Task: estimate the a mean-field microkinetic model on r2SCAN+rVV10//rev-vdW-DF2 (worse than guessing on published processes) result for Mo growth on Mo(110) by thermal ALD with (EtCp)2MoH2 as the precursor followed by N2H4 as the co-reactant (doses: 10 Pa for 2 s then 100 Pa for 10 s, with 5 s purges) (remark: this model missed its lab check; the precursor already loosens a ligand as it lands; the model has no sink for the precursor's carbon, so any that stays limits growth; saturation is unsure, as dense layers rebuild the surface; no growth of Mo, with solid MoN favoured; that may be false, as this functional puts deposition too far uphill).
Answer: net growth per cycle (GPC) of Mo at 200 °C 0.00 atoms/nm² and net growth per cycle (GPC) of Mo at 400 °C 0.00 atoms/nm²